DFT results

crystal  symmetry  functional  longitudinal sound speed of a polycrystal [km/s]  shear sound speed of a polycrystal [km/s]  Debye temperature from the elastic constants [K]
K3Bi2O2F5  I4/mmm  r2SCAN, from the elastic constants  3.96  2.10  263
ThNiPN  P4/nmm  r2SCAN, from the elastic constants  4.68  2.53  323
CaIr4Zn2Ge2  I4/mmm  r2SCAN, from the elastic constants  4.65  2.53  334
Zr3O4S2  I4/mmm  r2SCAN, from the elastic constants  7.65  4.25  599
VMoCo2  Fm-3m  PBE, from the elastic constants  5.76  2.42  325
Rb2LiAlF6  Fm-3m  r2SCAN, from the elastic constants  4.34  2.12  270
BaBiCuS3  P4/nmm  r2SCAN, from the elastic constants  3.79  1.95  217
LiScZn2Si2  P-3m1  PBE, from the elastic constants  5.82  3.45  447